Computed values

Mo2Al3 in Fdd2 | PET-OMAD-S (machine-learned potential) (remark: without LO-TO splitting) | highest zone-center phonon frequency 451 cm-1
Ba₂HfOS₃ in No. 71 | GGA-PBEsol | lowest optical phonon at the zone centre (negative if imaginary) -40.50 cm⁻¹ | mean electronic relative permittivity 6.194 | long-wavelength refractive index (mean over directions) 2.489